| Compound | Symmetry | System | Method | a [Å] | Unit-cell edge length b [Å] | Unit cell dimension c [Å] | ⟨d<sub>NN</sub>⟩ (dopant site, 3-fold coordination) [Å] | per-atom volume change ΔV/V<sub>0</sub> [%] |
|---|---|---|---|---|---|---|---|---|
| TiHf<sub>3</sub>Pb<sub>4</sub>O<sub>12</sub> | Pm | Al<sub>Pb</sub> defect (site 2 of 3), x_Al = 12.5% | HSE | 4.123 | 11.63 | 5.786 | 1.849 | -0.921 |